Simulation summary

Compound & Space group & Case & Method & Remark & Result & experimental value \\
\hline
VRh & P2/m & +2% biaxial strain in the (001) plane & r2SCAN meta-GGA & - & electronic DOS in a window of about ±0.2 eV centered on the Fermi energy 0.733 states/eV per atom; energy difference ΔE with respect to the unstrained lattice 14.08 meV atom⁻¹; avg. in-plane stress (+ = tension) 7.851 GPa & - \\
BaSrZnMoO6 & F-43m & - & DFT-LDA & without LO-TO splitting & maximum zone-center phonon frequency (no LO-TO splitting) 831 cm⁻¹ & - \\
Cu3Au-type Pd3Sn & - & - & PET-OMAD-S (machine-learned potential) & - & arithmetic mean of the Voigt and Reuss shear moduli 63.54 GPa; aggregate Young's modulus Y (VRH) 169.4 GPa; second-order elastic constant C11 235.3 GPa; second-order elastic constant C12 136.1 GPa; second-order elastic constant C44 75.03 GPa; maximum zone-centre phonon frequency ω_max of the modelled cell 204.6 cm⁻¹ & - \\
GaSc2Au & Fm-3m & - & HSE06 hybrid DFT & - & enthalpy of formation -0.8 eV/atom & - \\
LiBiOSe & P4/nmm & biaxially strained by -1.5% in the (001) plane & MS1 & - & mean atomic volume 17 A^3/atom & - \\
dolomite CaMgC2O6 & R-3 & +0.5% uniaxial strain along [0001] & DFT (PBEsol) & - & lowest optical-branch frequency at the BZ center (negative for an imaginary mode) 149.8 cm⁻¹; mean phonon thermal conductivity κph at a temperature of 300 K 6.873 W/mK; phonon thermal conductivity perpendicular to the c-axis at 300 K 7.290 W/mK; c-axis phonon thermal conductivity κph at T = 300 K 6.038 W/mK; mean phonon thermal conductivity κph at 300 K, excluding phonon-isotope scattering 6.915 W/mK & unstrained CaMgC2O6 (dolomite, R-3): thermal conductivity 5.51 W/(m K) (average over directions), thermal conductivity 4.7 W/(m K) (single crystal, in the basal plane, 298 K), thermal conductivity 4.3 W/(m K) (single crystal, along c, 298 K) \\
Cd3Ga3Bi3SeS2 & Cm & - & DFT-LDA & doubtful: it includes the strain energy of another functional's geometry & enthalpy of formation -0.3 eV/atom & - \\
Gd3ScC & Pm-3m & at the lattice parameters of Gd3ScO & sX-LDA & doubtful & net magnetic moment μ 5.1 μB per atom & - \\
Sc2C & R-3m & - & DFT (PBEsol) & - & electronic DOS in a window of about ±0.4 eV centered on the Fermi energy 0.757 states/eV per atom; maximum zone-centre phonon frequency ω_max of the modelled cell 583.8 cm⁻¹ & - \\
NbRuAs & F-43m & - & PET-OMAD-S (machine-learned potential) & - & bulk modulus B 176 GPa & - \\
HfCu4Zn & F-43m & - & r2SCAN meta-GGA & - & lattice parameter a 6.846 Å; density 10.31 g/cm3; mean NN distance 2.555 Å; average distance between Cu and its 6 nearest neighbours 2.420 Å & - \\
AuSn2 & R-3m & - & HSE06 hybrid DFT & doubtful & electronic DOS in a window of about ±0.2 eV centered on the Fermi energy 0.480 states/eV per atom; mean carrier speed at the Fermi energy 10.52 10⁵ m/s & - \\
Ba2V2Se2OF2 & I4/mmm & uniaxially strained by -0.75% along [100] & HSE06 hybrid DFT & not the ground state & maximum local spin moment 2.384 μB; energy difference ΔE with respect to the unstrained lattice 0.421 meV atom⁻¹; tension-positive uniaxial stress -0.936 GPa & - \\
Cu3Pt & Pmm2 & - & r2SCAN meta-GGA & - & electrical resistivity at 300 K 4 μΩ·cm & Cu3Pt (Fm-3m): resistivity 1.8 μΩ cm (298 K, disordered, phonon part only) \\
Cu10CoNi & I4/mmm & - & r2SCAN meta-GGA & - & net magnetic moment μ 0.2 μB per atom & - \\
ZrSnO4 & I41/a & - & DFT (PBEsol) & - & maximum zone-centre phonon frequency ω_max of the modelled cell 701.4 cm⁻¹ & - \\
VHf2MoC4 & Pmmm & - & MACE-MPA-0 (machine-learned potential) & - & bulk modulus B 287 GPa & - \\
NaGa4 & I4/mmm & - & r2SCAN meta-GGA & - & enthalpy of formation -0.2 eV/atom & - \\
ordered Cd0.5Zn0.5Te & P3m1 & - & DD-r²SCANH & - & theoretical band-gap energy 1.8 eV & - \\
Zr6WPt & I4/mmm & - & r2SCAN meta-GGA & - & electronic DOS in a window of about ±0.2 eV centered on the Fermi energy 1.040 states/eV per atom & - \\
ScNi4Cu & F-43m & - & HSE06 hybrid DFT & - & enthalpy of formation -0.2 eV/atom & - \\
TiOsTl2 & F-43m & - & LAK & - & electronic DOS in a window of about ±0.2 eV centered on the Fermi energy 0.807 states/eV per atom; mean carrier speed at the Fermi energy 3.227 10⁵ m/s & - \\
Ta2ZrMoP4 & Pmm2 & - & WC & - & electronic DOS in a window of about ±0.2 eV centered on the Fermi energy 0.273 states/eV per atom & - \\
M-fergusonite LuNbO4 & - & uniaxially strained by +1.6% along [100] & DFT (PBEsol) & - & lowest optical-branch frequency at the BZ center (negative for an imaginary mode) 109.6 cm⁻¹; average ε∞ 5.054; static refractive index n(0) averaged over directions 2.248 & - \\